Relaxed structures from a DFT study of the reaction WCl4* → WCl3* + Cl* (further dissociation; following WCl5 → WCl4* + Cl*; the grafted W is bonded to four Co of the surface) on bare Co(0001)

They can include metastable forms and reference structures, such as a clean host or a free molecule. Learned potentials proposed many of the starting structures, and made any amorphous part.

A slab (Cl5Co64W, net moment 116 μB), relaxed in r2SCAN+rVV10 with the first 32 atoms held:
70
Lattice="9.8533 0 0 -4.9267 8.5332 0 0 0 22.5" pbc="T T F"
Co 0 1.422 6
Co 2.463 1.422 6
Co 4.927 1.422 6
Co 7.39 1.422 6
Co -1.232 3.556 6
Co 1.232 3.556 6
Co 3.695 3.556 6
Co 6.158 3.556 6
Co -2.463 5.689 6
Co 0 5.689 6
Co 2.463 5.689 6
Co 4.927 5.689 6
Co -3.695 7.822 6
Co -1.232 7.822 6
Co 1.232 7.822 6
Co 3.695 7.822 6
Co 1.232 0.711 8.001
Co 3.695 0.711 8.001
Co 6.158 0.711 8.001
Co 8.622 0.711 8.001
Co 0 2.844 8.001
Co 2.463 2.844 8.001
Co 4.927 2.844 8.001
Co 7.39 2.844 8.001
Co -1.232 4.978 8.001
Co 1.232 4.978 8.001
Co 3.695 4.978 8.001
Co 6.158 4.978 8.001
Co -2.463 7.111 8.001
Co 0 7.111 8.001
Co 2.463 7.111 8.001
Co 4.927 7.111 8.001
Co 3.699 3.548 10.044
Co 6.147 3.552 10.046
Co 0.003 5.635 10.031
Co 4.921 5.696 10.049
Co -1.285 7.859 10.019
Co 1.258 7.868 10.009
Co -0.004 1.427 10.061
Co 2.458 1.422 10.081
Co 4.921 1.396 10.108
Co 7.384 1.417 10.088
Co -1.248 3.556 10.061
Co 1.24 3.566 10.079
Co -2.457 5.691 10.078
Co 2.44 5.687 10.068
Co -3.707 7.816 10.099
Co 3.705 7.822 10.082
Co -0.003 7.122 11.765
Co 1.221 0.728 12.018
Co 8.648 0.728 12.031
Co 4.926 2.833 11.975
Co 7.378 2.84 11.963
Co -0.006 2.887 11.954
Co 2.467 2.856 11.965
Co 3.696 4.977 11.953
Co 6.124 4.963 11.968
Co -2.45 7.077 12.022
Co 2.444 7.097 11.95
Co 4.911 7.098 12.045
Co 3.669 0.712 12.116
Co 6.193 0.698 12.135
Co -1.247 4.98 12.059
Co 1.226 5 12.141
W -0.104 7.301 13.942
Cl -4.87 8.501 13.881
Cl -2.059 5.876 14.237
Cl 6.616 0.222 14.486
Cl 3.452 0.63 14.51
Cl 1.226 5.422 14.577

A slab (Cl5Co64W, net moment 113.9 μB), relaxed in r2SCAN+rVV10 with the first 32 atoms held:
70
Lattice="9.8533 0 0 -4.9267 8.5332 0 0 0 22.5" pbc="T T F"
Co 0 1.422 6
Co 2.463 1.422 6
Co 4.927 1.422 6
Co 7.39 1.422 6
Co -1.232 3.555 6
Co 1.232 3.555 6
Co 3.695 3.555 6
Co 6.158 3.555 6
Co -2.463 5.689 6
Co 0 5.689 6
Co 2.463 5.689 6
Co 4.927 5.689 6
Co -3.695 7.822 6
Co -1.232 7.822 6
Co 1.232 7.822 6
Co 3.695 7.822 6
Co 1.232 0.711 8.001
Co 3.695 0.711 8.001
Co 6.158 0.711 8.001
Co 8.622 0.711 8.001
Co 0 2.844 8.001
Co 2.463 2.844 8.001
Co 4.927 2.844 8.001
Co 7.39 2.844 8.001
Co -1.232 4.978 8.001
Co 1.232 4.978 8.001
Co 3.695 4.978 8.001
Co 6.158 4.978 8.001
Co -2.463 7.111 8.001
Co 0 7.111 8.001
Co 2.463 7.111 8.001
Co 4.927 7.111 8.001
Co 4.918 1.413 10.049
Co 7.382 1.425 10.049
Co 3.69 3.556 10.04
Co 6.148 3.56 10.046
Co -1.261 7.828 10.031
Co -0.006 1.417 10.051
Co 2.449 1.418 10.07
Co -1.245 3.576 10.071
Co 1.229 3.559 10.058
Co -2.453 5.694 10.096
Co -0.012 5.661 10.079
Co 2.443 5.71 10.085
Co 4.926 5.698 10.054
Co -3.706 7.823 10.089
Co 1.249 7.815 10.053
Co 3.688 7.812 10.092
Co -0.017 2.843 11.948
Co -0.02 7.129 11.933
Co 3.716 0.715 11.978
Co 6.14 0.721 11.978
Co 8.598 0.737 11.961
Co 1.219 0.754 12.038
Co 2.478 2.831 11.963
Co 4.918 2.839 11.96
Co 7.375 2.84 11.962
Co 1.264 4.942 12.033
Co 3.703 4.968 11.957
Co 6.145 4.952 11.959
Co -2.425 7.114 12.039
Co 4.906 7.075 12.03
Co -1.262 4.962 12.137
Co 2.461 7.144 12.107
Cl -3.751 7.847 13.859
W 0.422 6.55 14.067
Cl 1.702 4.519 14.311
Cl 2.527 7.643 14.421
Cl -1.451 5.121 14.502
Cl -0.559 8.204 15.311

A slab (Cl5Co64W, net moment 114 μB), relaxed in r2SCAN+rVV10 with the first 32 atoms held:
70
Lattice="9.8533 0 0 -4.9267 8.5332 0 0 0 22.5" pbc="T T F"
Co 0 1.422 6
Co 2.463 1.422 6
Co 4.927 1.422 6
Co 7.39 1.422 6
Co -1.232 3.555 6
Co 1.232 3.555 6
Co 3.695 3.555 6
Co 6.158 3.555 6
Co -2.463 5.689 6
Co 0 5.689 6
Co 2.463 5.689 6
Co 4.927 5.689 6
Co -3.695 7.822 6
Co -1.232 7.822 6
Co 1.232 7.822 6
Co 3.695 7.822 6
Co 1.232 0.711 8.001
Co 3.695 0.711 8.001
Co 6.158 0.711 8.001
Co 8.622 0.711 8.001
Co 0 2.844 8.001
Co 2.463 2.844 8.001
Co 4.927 2.844 8.001
Co 7.39 2.844 8.001
Co -1.232 4.978 8.001
Co 1.232 4.978 8.001
Co 3.695 4.978 8.001
Co 6.158 4.978 8.001
Co -2.463 7.111 8.001
Co 0 7.111 8.001
Co 2.463 7.111 8.001
Co 4.927 7.111 8.001
Co 0.009 1.402 10.01
Co -0.014 5.698 10.047
Co 2.471 5.7 10.01
Co 2.458 1.433 10.106
Co 4.925 1.421 10.073
Co 7.382 1.434 10.054
Co -1.24 3.566 10.067
Co 1.242 3.556 10.079
Co 3.678 3.553 10.057
Co 6.169 3.551 10.053
Co -2.453 5.702 10.073
Co 4.932 5.698 10.057
Co -3.691 7.82 10.087
Co -1.235 7.826 10.093
Co 1.226 7.825 10.076
Co 3.701 7.818 10.052
Co 8.592 0.726 11.934
Co -0.001 2.779 11.946
Co 4.928 2.879 11.936
Co 3.675 4.992 11.947
Co 6.143 4.966 11.941
Co 1.214 0.744 12.043
Co 3.72 0.715 12.006
Co 6.181 0.714 12.044
Co -1.219 4.968 12.049
Co 1.248 5.06 11.979
Co -2.454 7.083 12.027
Co 2.488 7.111 11.952
Co 4.892 7.098 12.042
Co 2.491 2.851 12.116
Co 7.396 2.858 12.061
Co 0.006 7.121 12.079
Cl 4.931 0.082 13.899
W 0.73 3.986 13.882
Cl -3.69 7.789 13.879
Cl -1.711 3.926 14.156
Cl 2.649 2.889 14.545
Cl 0.667 5.433 15.668

A slab (Cl5Co64W, net moment 113.8 μB), relaxed in r2SCAN+rVV10 with the first 32 atoms held:
70
Lattice="9.8533 0 0 -4.9267 8.5332 0 0 0 22.5" pbc="T T F"
Co 0 1.422 6
Co 2.463 1.422 6
Co 4.927 1.422 6
Co 7.39 1.422 6
Co -1.232 3.555 6
Co 1.232 3.555 6
Co 3.695 3.555 6
Co 6.158 3.555 6
Co -2.463 5.689 6
Co 0 5.689 6
Co 2.463 5.689 6
Co 4.927 5.689 6
Co -3.695 7.822 6
Co -1.232 7.822 6
Co 1.232 7.822 6
Co 3.695 7.822 6
Co 1.232 0.711 8.001
Co 3.695 0.711 8.001
Co 6.158 0.711 8.001
Co 8.622 0.711 8.001
Co 0 2.844 8.001
Co 2.463 2.844 8.001
Co 4.927 2.844 8.001
Co 7.39 2.844 8.001
Co -1.232 4.978 8.001
Co 1.232 4.978 8.001
Co 3.695 4.978 8.001
Co 6.158 4.978 8.001
Co -2.463 7.111 8.001
Co 0 7.111 8.001
Co 2.463 7.111 8.001
Co 4.927 7.111 8.001
Co 4.92 1.423 10.049
Co 7.39 1.425 10.042
Co 1.246 3.543 10.034
Co -1.276 7.834 10.008
Co 1.253 7.809 10.032
Co -0.005 1.411 10.055
Co 2.451 1.424 10.079
Co -1.233 3.583 10.062
Co 3.692 3.553 10.083
Co 6.148 3.553 10.051
Co -2.45 5.696 10.092
Co -0.012 5.671 10.075
Co 2.461 5.705 10.089
Co 4.924 5.687 10.061
Co -3.713 7.821 10.082
Co 3.679 7.81 10.103
Co 3.706 0.712 11.95
Co 7.395 2.833 11.946
Co 0.009 2.852 11.937
Co 6.173 4.962 11.942
Co -0.035 7.192 11.908
Co 1.214 0.75 12.042
Co 6.155 0.71 11.96
Co 8.6 0.728 11.964
Co 2.436 2.829 12.044
Co 4.965 2.816 12.027
Co 1.227 4.939 11.989
Co 3.703 4.99 12.023
Co -2.434 7.108 12.041
Co 4.903 7.077 12.02
Co 2.432 7.095 12.148
Co -1.231 4.961 12.154
Cl 3.73 3.505 13.867
W 0.375 6.37 13.916
Cl -3.744 7.824 13.868
Cl -1.193 4.756 14.549
Cl 2.59 6.866 14.517
Cl -0.377 7.887 15.476

A slab (Cl5Co64W, net moment 114.2 μB), relaxed in r2SCAN+rVV10 with the first 32 atoms held:
70
Lattice="9.8533 0 0 -4.9267 8.5332 0 0 0 22.5" pbc="T T F"
Co 0 1.422 6
Co 2.463 1.422 6
Co 4.927 1.422 6
Co 7.39 1.422 6
Co -1.232 3.556 6
Co 1.232 3.556 6
Co 3.695 3.556 6
Co 6.158 3.556 6
Co -2.463 5.689 6
Co 0 5.689 6
Co 2.463 5.689 6
Co 4.927 5.689 6
Co -3.695 7.822 6
Co -1.232 7.822 6
Co 1.232 7.822 6
Co 3.695 7.822 6
Co 1.232 0.711 8.001
Co 3.695 0.711 8.001
Co 6.158 0.711 8.001
Co 8.622 0.711 8.001
Co 0 2.844 8.001
Co 2.463 2.844 8.001
Co 4.927 2.844 8.001
Co 7.39 2.844 8.001
Co -1.232 4.978 8.001
Co 1.232 4.978 8.001
Co 3.695 4.978 8.001
Co 6.158 4.978 8.001
Co -2.463 7.111 8.001
Co 0 7.111 8.001
Co 2.463 7.111 8.001
Co 4.927 7.111 8.001
Co 7.407 1.432 10.001
Co 6.146 3.55 10.047
Co 0.009 5.666 10.027
Co 0.016 1.425 10.063
Co 2.46 1.417 10.092
Co 4.912 1.428 10.077
Co -1.221 3.557 10.051
Co 1.235 3.55 10.085
Co 3.698 3.551 10.068
Co -2.462 5.707 10.056
Co 2.443 5.696 10.085
Co 4.921 5.701 10.05
Co -3.695 7.822 10.093
Co -1.244 7.838 10.059
Co 1.24 7.824 10.074
Co 3.684 7.81 10.08
Co 8.597 0.734 11.937
Co 7.393 2.855 11.947
Co 3.719 4.976 11.938
Co 1.216 0.721 12.019
Co 3.732 0.719 12.045
Co 6.223 0.757 11.955
Co -0.042 2.832 12.034
Co 2.478 2.842 12.014
Co 6.16 4.94 11.951
Co -1.264 4.984 11.953
Co 1.205 5.016 12.043
Co -0.039 7.064 11.975
Co 4.915 7.089 12.019
Co 4.925 2.85 12.083
Co -2.428 7.087 12.09
Co 2.488 7.096 12.113
Cl 1.224 3.521 13.867
Cl -3.756 7.851 13.879
W 0.66 8.02 13.885
Cl 4.399 1.603 14.174
Cl 2.617 6.991 14.544
Cl -0.61 7.294 15.657
